PBE+D3(BJ) predicts that monoclinic ordered TiSTe0.5Se0.5 in Pm, monoclinic has a volume per atom of 20.7 Å³/atom.
GGA-PBEsol predicts that the (100) surface of TiMoSi2 in P21/m (9.7 Å film) has an electronic DOS in a window of about ±0.2 eV centered on the Fermi energy of 0.696 states/eV per atom.